* the reaction N2H4* → 2 NH2* on Rh(111) precovered with 1.9 (Cp) per nm², 1.57 nm² cell: r2SCAN+rVV10//rev-vdW-DF2 (remark: the same calculation in rev-vdW-DF2 missed its lab check on clean surfaces' barriers; any barrier to entering the layer is left out; the slab's lower magnetic state isn't used) energy of the transition state relative to the gas-phase reactant -0.88 eV
* reaction Ir(C2H4)2(Cp)* → Ir(cyclo[CCHCHCHCH])(C2H4)2* + H* on Ir(111) precovered with 5.6 CO per nm², lateral cell area: 1.61 nm²: rev-vdW-DF2 (remark: this method missed its lab check on clean surfaces' barriers; any barrier to entering the layer is left out) energy of the transition state relative to the gas-phase reactant -0.56 eV
* reaction Ru(C6H6)(chd)* → Ru(cyclo[CH2CHCHCHCHCH])(C6H6)* + H* on Ru(10-15) precovered with 5.9 CO per nm², 1.69 nm² cell, chd: 1,3-cyclohexadiene: optB88-vdW//rev-vdW-DF2 (remark: the same calculation in rev-vdW-DF2 missed its lab check on clean surfaces' barriers; any barrier to entering the layer is left out) energy of the transition state relative to the gas-phase reactant -3.23 eV
* I scission step SiI3OC(CH3)(CHC(CH3)(O))* → SiI2OC(CH3)(CHC(CH3)(O))* + I* on the Co/Si termination of CoSi2(110): RPBE//rev-vdW-DF2 (remark: the saddle has no imaginary mode on a rigid slab) energy of the transition state relative to the gas-phase reactant 0.60 eV
* splitting of surface-bound N2H4 into 2 surface-bound NH2 fragments on the (321) face of molybdenum already carrying 2.7 CH2CHCH2 per square nanometer, lateral cell area: 1.11 nm²: r2SCAN+rVV10//rev-vdW-DF2 (remark: the same calculation in rev-vdW-DF2 missed its lab check on clean surfaces' barriers; any barrier to entering the layer is left out) energy of the transition state relative to the gas-phase reactant -1.29 eV
* reaction ScCp2Cl* → ScCpCl* + (Cp)* on Al/Sc-terminated Al3Sc(111) precovered with 2.5 (Cp) per nm², lateral cell area: 2.03 nm²: rev-vdW-DF2 (remark: this method missed its lab check on clean surfaces' barriers; the path may rise further; a lower path may have been missed; only an estimate, as no saddle converged; DFT didn't follow the whole path) energy of the transition state relative to the gas-phase reactant 0.35 eV
* the reaction SiH3CH3* → CH3* + SiH3* on Co/Si-terminated CoSi(100) precovered with 8.5 Cl per nm², 1.17 nm² cell: r2SCAN+rVV10//rev-vdW-DF2 (remark: the same calculation in rev-vdW-DF2 missed its lab check on clean surfaces' barriers; the saddle has no imaginary mode on a rigid slab; the layer rearranges into a higher form than its reference, and a lower one may exist; the slab's lower magnetic state isn't used) energy of the transition state relative to the gas-phase reactant 2.38 eV
* NbBr5* → NbBr4* + Br* on H-precovered, Si-terminated NbSi2(10-12) (9.8 H/nm²), lateral cell area: 1.53 nm²: rev-vdW-DF2 (remark: this method missed its lab check on clean surfaces' barriers; the surface itself rearranges; the layer rearranges into a higher form than its reference, and a lower one may exist) energy of the transition state relative to the gas-phase reactant -1.40 eV, energy of the transition state less that on the clean surface, both relative to the gas 1.36 eV
* the reaction Cu(dmap)2* → Cu(CH3N(CH3)CH2CH(CH2)O)(dmap)* + H* on Al-terminated θ-CuAl2(001) precovered with 16.4 H per nm², 1.83 nm² cell, dmap: 1-dimethylamino-2-propoxide: optB88-vdW//rev-vdW-DF2 (remark: the same calculation in rev-vdW-DF2 missed its lab check on clean surfaces' barriers; the barrier may be far too high, as the path may not begin at the reactant's lowest pose; the surface itself rearranges; the layer rearranges into a higher form than its reference, and a lower one may exist; may include a further rebuilding of the surface) energy of the transition state relative to the gas-phase reactant -0.24 eV, energy of the transition state less that on the clean surface, both relative to the gas 2.93 eV
* the reaction Ni(CH2CHCH2)2* → Ni(CH2CHCH2)(CH2CHCH)* + H* on Si-terminated NiSi2(111) precovered with 5.2 CH3 per nm², 1.15 nm² cell: RPBE//rev-vdW-DF2 energy of the transition state relative to the gas-phase reactant 1.98 eV, energy of the transition state less that on the clean surface, both relative to the gas 2.09 eV
* the reaction Si2Cl6* → 2 SiCl3* on Si-terminated TaSi2(10-12) precovered with 5.2 I per nm², 1.53 nm² cell: RPBE//rev-vdW-DF2 (remark: only an estimate, as no saddle converged) energy of the transition state relative to the gas-phase reactant 2.53 eV
* the reaction Al(CH3)2Cl* → Al(CH3)2* + Cl* on Al-terminated RuAl(100) precovered with 5.6 Cl per nm², 1.07 nm² cell: RPBE//rev-vdW-DF2 (remark: the search may have missed a lower arrangement of the layer; any barrier to entering the layer is left out; only an estimate, as no saddle converged) energy of the transition state relative to the gas-phase reactant 0.93 eV
* elementary step SiH2Cl2* → SiH2Cl* + Cl* on the Ni/Si-terminated NiSi(111) surface precovered by 1.9 Me-amd nm⁻², 1.54 nm² cell, Me-amd: N,N'-dimethylacetamidinate: rev-vdW-DF2 (remark: this method missed its lab check on clean surfaces' barriers; the search may have missed a lower arrangement of the layer; getting through the layer probably has a higher barrier; an earlier saddle may be higher; the top lies below the separated reactants or products) energy of the transition state relative to the gas-phase reactant -0.63 eV
* loss of CH3 from adsorbed Al(CH3)3, giving Al(CH3)2* and CH3*, on Al-terminated Al3Ta(110) already carrying 3.6 N(CH3)2 per nm², lateral cell area: 1.4 nm²: optB88-vdW//rev-vdW-DF2 (remark: the same calculation in rev-vdW-DF2 missed its lab check on clean surfaces' barriers; the saddle has no imaginary mode on a rigid slab; the layer rearranges into a higher form than its reference, and a lower one may exist; the barrier may be too low, as DFT didn't follow the whole path; the saddle is mainly another motion than the bond's breaking) energy of the transition state relative to the gas-phase reactant 0.19 eV
* SiH3Cl* scission to SiH3* + Cl* on Si-terminated IrSi (011) (axis convention b < a < c) precovered by 19.1 Ir nm⁻², lateral cell area: 1.57 nm²: r2SCAN+rVV10//rev-vdW-DF2 (remark: the same calculation in rev-vdW-DF2 missed its lab check on clean surfaces' barriers; the path may rise further; only an estimate, as no saddle converged; a reactant or product has no intact minimum; further bonds break past the saddle) energy of the transition state relative to the gas-phase reactant -0.55 eV
* WO2Cl2* dissociation to WO2Cl* + Cl* over Cl-precovered (8.0 nm⁻²), Si-terminated tetragonal WSi2(112), lateral cell area: 1.24 nm²: rev-vdW-DF2 (remark: this method missed its lab check on clean surfaces' barriers; the layer has a lower arrangement that the search missed; the saddle has no imaginary mode on a rigid slab; the surface itself rearranges; the layer rearranges into a higher form than its reference, and a lower one may exist; may include a further rebuilding of the surface) energy of the transition state relative to the gas-phase reactant -0.53 eV, energy of the transition state less that on the clean surface, both relative to the gas 1.65 eV